First-principles data

Calculations on an In atom (with a share of the trapped electrons; neighbours O at 2.18, 2.24, 2.40, 2.44 and 2.44 Å; nearest metal Ga at 2.64 Å; 4.46 Å from the defect) at interstitial H (charge -1; as a hydroxyl; nearest metals Ga at 2.4 Å, Zn at 2.6 Å, Ga at 2.6 Å, In at 2.7 Å and In at 2.9 Å) in amorphous phase of InGaZnO4 (3 K/ps quench) with LAK ΔSCF on r2SCAN geometries (remark: not checked against measurements; a learned potential made the glass; metals trap two of the electrons, and in HSE06 such forms are almost never as stable as charge +1; includes a lasting rearrangement of the glass; without the cell's charged background, about 0.2 eV higher per unit of positive charge) yield an In 3d chemical shift in binding energy, referenced to the average of all In sites in the defect-free film of -0.02 eV.